Simulation summary

GGA-PBE gives tetragonal F7Fe2K (I4/mmm, tetragonal) a largest atomic magnetic moment of 3.60 μB, a magnetization of 0.00 T and an energy by which FM order is favored over the best competing order of -168 meV per magnetic atom. r²SCAN predicts that hexagonal CrN4Si2 (P6_3/mmc, hexagonal) has a largest atomic magnetic moment of 0.95 μB, a magnetization of 0.00 T and an energy by which FM order is favored over the best competing order of -45 meV per magnetic atom. r²SCAN gives monoclinic Cu2NiO3 (C2, monoclinic) a largest atomic magnetic moment of 1.53 μB and a magnetization of 0.00 T. r2SCAN+U predicts that MnTeO2F4 (P-1) has a largest atomic magnetic moment of 4.11 μB, a magnetization of 0.00 T and an energy by which FM order is favored over the best competing order of -15 meV per magnetic atom.